Task: estimate the transition-state theory on rev-vdW-DF2//r²SCAN+rVV10 result for the etch step (*Si)2(*SiH)Si(OH) + H2O(g) + H2O(g) → (*Si)2Si(OH)2 + *SiH2 + H2O(g) (H2O breaking the Si-Si dimer bond, with a second H2O as the proton's relay) on Si(100)-(2×1) bearing one H and one OH per dimer, with the OH groups lined up along one side of the row (surface unit cell of 1.18 nm²) (remark: r2SCAN+rVV10 missed its lab check on barriers; a higher saddle may lie on the way).
Answer: log10 of the first-order rate constant in s⁻¹ for reaction of the adsorbed reactant at 25 °C -14.5, log10 of the first-order rate constant in s⁻¹ for reaction of the adsorbed reactant at 250 °C -3.2 and log10 of the first-order rate constant in s⁻¹ for reaction of the adsorbed reactant at 600 °C 2.7

Q: What does DFT-HSE06 give for a substitutional zinc impurity at the silicon site (ZnSi) in β-Si3N4 (charge-state-specific ground-state geometry) (remark: not checked against measurements)?
A: The ε(−/0) − E_v is 0.66 eV, the rate of change with pressure of E_T − E_V for the (0/-1) level is -1 meV/GPa and the d(E_C − E_T)/dp, 0/-1 level is 15 meV/GPa.

Task: estimate the harmonic transition-state theory on optB88-vdW//rev-vdW-DF2 result for Ta(NH)Cl* dissociation into TaCl* + NH* on the nitrogen-terminated (10-11) surface of ε-TaN (remark: the same calculation in rev-vdW-DF2 missed its lab check on barriers; the saddle has no imaginary mode on a rigid slab).
Answer: log10(k_1/s⁻¹), forward step, T = 200 °C 4.2, log10(k_1/s⁻¹), forward step, T = 300 °C 5.7, log10(k_1/s⁻¹), forward step, T = 400 °C 6.7 and log10 of the reverse rate constant in s⁻¹ at 300 °C, per site at unit coverages 7.9

Q: What does one-shot HSE06 on r²SCAN+rVV10 orbitals and geometries give for an isolated slab with 6 metal-atom layers built from bulk P42/nmc Hf0.5Zr0.5O2 in the (101) orientation (indexed on a 3.6 × 3.6 × 5.2 Å cell, Hf and Zr in alternate planes, bare, doped with 1 Ti for Hf per 45 Å² cell, dopants in the middle layers) (remark: not checked against measurements; the k-mesh can miss a band edge)?
A: The ionization energy averaged over both surfaces is 7.89 eV, the mean of the top- and bottom-surface EAs is 2.66 eV and the theoretical band-gap energy (counting any surface states) is 5.2 eV.

Q: What does ωB97M-V/SMD//B3LYP-D4 with no outer waters give for the C5HF6O2⁻ anion in water (singlet; ligand, in any protonation state: hexafluoroacetylacetonate)?
A: The HOMO energy level (E_HOMO) is -8.718 eV, the LUMO energy (may be a diffuse state) is 0.540 eV, the gas-to-solution transfer energy (continuum solvent model) is -195.6 kJ mol⁻¹ and the dipole moment μ about the centre of mass is 7.58 D.

Task: estimate the rev-vdW-DF2//r²SCAN+rVV10 result for pyridine adsorbed on bare anatase TiO2(101) (molecularly adsorbed at 0.86 per nm²).
Answer: E_ads (negative for stable adsorption) -1.19 eV

Q: What does transition-state theory with Eckart tunneling on r²SCAN-D4//ωB97X-D3(BJ) give for the gas-phase ligand exchange RuCp2 + AlCl3 → RuCpCl + AlCpCl2 (remark: not checked against measurements; in ωB97M-V at 300 °C it's limited by the products' separation, so only an upper bound)?
A: The log10 of the high-pressure-limit rate constant (cm³ molecule⁻¹ s⁻¹) at 100 °C is -38.9, the log10 of the high-pressure-limit rate constant (cm³ molecule⁻¹ s⁻¹) at 200 °C is -31.9, the log10 of the high-pressure-limit rate constant (cm³ molecule⁻¹ s⁻¹) at 300 °C is -27.3 and the log10 of the high-pressure-limit rate constant (cm³ molecule⁻¹ s⁻¹) at 400 °C is -24.1.

Q: What does PBEsol on r²SCAN geometries give for Mo-for-W substitution in amorphous W36Si14N50 (site-averaged) (remark: not checked against measurements; a learned potential made the glass; some hops don't start from their lowest state; sites were chosen for an easy hop of the host's atom)?
A: The dopant–vacancy pair binding energy, adjacent W vacancy, positive if attractive is -0.14 eV, the vacancy-mediated migration barrier into an adjacent W vacancy is 1.26 eV and the E_a(vacancy hop) − E_a(W self-hop), from barrier difference minus vacancy binding is -0.09 eV.

Task: estimate the DFT-r2SCAN result for an isolated [100] wire in vacuum, 0.6 nm in diameter, of CoSi2 (Fm-3m) (12 atoms per unit cell, composition Co4Si8, T = 300 K, transport along the wire axis) (remark: not checked against measurements; partly reconstructed from the ideal cut; magnetic here, unlike the bulk, perhaps spuriously).
Answer: ballistic conductance for a Fermi level shift of -0.2 eV 1.23 G₀, ballistic conductance for a Fermi level shift of -0.1 eV 0.518 G₀, ballistic conductance for a Fermi level shift of +0.1 eV 0.526 G₀ and ballistic conductance for a Fermi level shift of +0.2 eV 0.959 G₀

Task: estimate the r²SCAN+rVV10//rev-vdW-DF2 result for CHNH2* → CHNH* + H* on Si/Ti-terminated Ti5Si3(0001) (remark: the same calculation in rev-vdW-DF2 missed its lab check; run without spin, with rev-vdW-DF2's change with spin added; the program warned about an electronic state).
Answer: transition-state energy relative to the adsorbed reactant 1.20 eV

Task: estimate the rev-vdW-DF2 with HSE06 band edges result for interstitial fluorine (F_i) in zinc-blende AlSb (chemical potentials referenced to the elemental phases) (remark: a lower state may be missing; not checked against measurements).
Answer: formation energy ΔE_f with the Fermi level at the center of the bandgap -3.40 eV and stable charge state q at midgap E_F -1 e

Task: estimate the RPBE-D3//r²SCAN+rVV10 result for NO adsorbed on α-cristobalite SiO2(101) with 4.9 single silanols per nm² (coverage 0.61 per nm², intact) (remark: the same calculation in r2SCAN+rVV10 missed its lab check).
Answer: E_ads (negative for stable adsorption) -0.15 eV

Q: What does RPBE ΔSCF on r²SCAN+rVV10 geometries give for an O atom (bonded to H and C, and to Ti of the surface) of intact adsorbed acetylacetone (enol) on clean C54-TiSi2(001) slab (θ = 0.64 nm⁻²) (remark: not checked against measurements; the thin slab distorts; the surface is metastable, as it has a lower form)?
A: The core-level O 1s binding-energy shift (relative to O bonded to H and C in gaseous Hacac, after adding the adsorbate-free surface's work function) is -1.72 eV.

Q: What does transition-state theory on r²SCAN+rVV10 give for the reaction ethanedithiol → C2H5S2* + H* (by S-H scission; ethanedithiol = 1,2-ethanedithiol) on bare (111) face of copper (0.88 nm² supercell, gas pressure 10 Pa) (remark: this method missed its lab check on sticking probabilities)?
A: The Arrhenius activation energy E_a with the adsorbed state as initial state, T = 250 °C is 0.21 eV, the log10 A (s⁻¹), reaction from the adsorbed state, 250 °C is 12.8, the log10(k/s⁻¹) from the adsorbed state at 250 °C is 10.8, the log10 k_r (reverse reaction, k_r in s⁻¹) at 250 °C is 1.7 and the log10 of the reactive sticking probability at 250 °C is 0.0.

Q: What does HSE06 on r²SCAN geometries give for a Zn atom (neighbours O at 1.93, 1.95, 2.00 and 2.09 Å; nearest metal Zn at 2.91 Å; 2.7 Å from the defect) at interstitial H (charge 0; as H on metal; nearest metals Zn at 1.6 Å, Zn at 1.7 Å, Ga at 2.6 Å, Zn at 2.7 Å and Zn at 2.9 Å) in amorphous Ga-Zn-O with Ga:Zn = 1:2 (remark: a learned potential made the glass; the structure isn't a minimum in HSE06; this form is never the stable one in HSE06)?
A: The atomic s spin population ρ_s in the PAW sphere is -0.003 electrons, the p-projected spin density integrated over the atomic PAW sphere is -0.004 electrons and the l = 2 spin population in the atom's PAW augmentation sphere is 0.005 electrons.

Task: estimate the optB88-vdW//rev-vdW-DF2 result for SiH2I2* dissociation to SiHI2* + H* on Si-terminated PtSi(011) (cell axes ordered b < a < c) (remark: not checked against measurements).
Answer: Δ_rE for separately adsorbed species -1.33 eV